| Crystal | System | Functional | Remark | Result |
|---|---|---|---|---|
| wurtzite GaN with Mg on 37.5% of the cation sites and W on 12.5% of the cation sites | stress-free, one quasi-random Ga24Mg18W6N48 cell, lowest unconstrained path found for polarization reversal in 48 formula units | r2SCAN+rVV10 | not checked against measurements | ΔE_sw (switching barrier) 61.8 meV per formula unit |
| Sr-doped polar orthorhombic Hf0.5Zr0.5O2 (Pca2₁) with Sr on 6.25% of cation sites and charge-compensating vacancies on 3.12% of O sites | (111) film, 0% biaxial strain, Hf15Zr15Sr2O62 SQS cell, homogeneous polarization switching with polar and spacer layers interchanged | HSE06 on r2SCAN+rVV10 geometries | not checked against measurements | ΔE_sw (switching barrier) 53.3 meV per formula unit |
| polar orthorhombic (Pca21) Hf0.5Zr0.5O2 with N on 3.12% of the anion sites and F on 3.12% of the anion sites | stress-free, one quasi-random Hf16Zr16O60N2F2 cell, lowest unconstrained path found for polarization reversal in 32 formula units | r2SCAN+rVV10 | not checked against measurements | ΔE_sw (switching barrier) 58.3 meV per formula unit |
| Sr-doped polar orthorhombic Hf0.5Zr0.5O2 (Pca2₁) with Sr on 3.12% of cation sites and charge-compensating vacancies on 1.56% of O sites | (001) film, -3% biaxial strain, Zr16Hf15SrO63 SQS cell, homogeneous polarization switching with polar and spacer layers interchanged | GGA-PBEsol | not checked against measurements | ΔE_sw (switching barrier) 63.6 meV per formula unit; energy difference between the reversed and initial states at fixed dopant positions 29.2 meV per formula unit; spontaneous polarization P_s (half the switched charge along c) 58.4 μC/cm² |
| polar orthorhombic (Pca21) HfO2 with uncompensated vacancies on 3.12% of the O sites | (001) film at -2% biaxial strain, Hf32O62 cell, uniform polarization reversal through the tetragonal structure | r2SCAN+rVV10 | not checked against measurements | ΔE_sw (switching barrier) 82.1 meV per formula unit; energy difference between the reversed and initial states at fixed dopant positions 0.0 meV per formula unit; spontaneous polarization P_s (half the switched charge along c) 60.9 μC/cm² |
| O-deficient orthorhombic Pca2_1 ZrO2 with uncompensated vacancies on 3.12% of the O sites | (111) film, -2% biaxial strain, Zr32O62 supercell, uniform polarization reversal via the tetragonal phase | r2SCAN+rVV10 | not checked against measurements | ΔE_sw (switching barrier) 38.0 meV per formula unit; energy difference between the reversed and initial states at fixed dopant positions -2.2 meV per formula unit; spontaneous polarization P_s (half the switched charge along c) 61.1 μC/cm²; spontaneous polarization along the film normal 36.5 μC/cm² |
| layer-doped Pca21 HfO2 (Y cation fraction 12.5%, adjacent cation planes parallel to the ab plane filled in succession, charge compensated by vacancies on 3.12% of the O sublattice) | zero stress, Hf28Y4O62 supercell, homogeneous switching with the polar and spacer layers exchanging roles | DFT-LDA | not checked against measurements; a more distorted form of the stress-free polar phase is lower | ΔE_sw (switching barrier) 34.7 meV per formula unit; energy difference between the reversed and initial states at fixed dopant positions 26.0 meV per formula unit; spontaneous polarization P_s (half the switched charge along c) 44.5 μC/cm² |
| wurtzite-type BeO with zinc substituted on 50% of the cation sites | stress-free, single Be24Zn24O48 special quasirandom structure, lowest-barrier path found without constraints for polarization reversal in 48 formula units | GGA-PBEsol | not checked against measurements | ΔE_sw (switching barrier) 52.9 meV per formula unit |